rVV10 gives Ti2TaCd (Fm-3m) a ΔHf of 0.1 eV/atom.

PET-OMat-S (machine-learned potential) gives BaAu2Ge2 (barium gold germanide) (I4/mmm) a ΔHf of -0.5 eV/atom.

r²SCAN gives PtCu intermetallic (Pmma) a ΔHf of -0.1 eV/atom.

r2SCAN+rVV10+SOC predicts that W3Ti intermetallic (Pmm2) has a ΔHf of 0.1 eV/atom.

PBEsol+D3 predicts that RbInO2 (rubidium indium oxide) (R-3m) has a ΔHf of -1.8 eV/atom.

PBEsol gives WNiIrRh intermetallic (I-4m2) a ΔHf of -0.2 eV/atom.

PBEsol predicts that In3AlP2Sb2 (Cmm2) has a ΔHf of -0.1 eV/atom.

LDA predicts that Br6Rb2Te (I4/m) has a ΔHf of -1.4 eV/atom.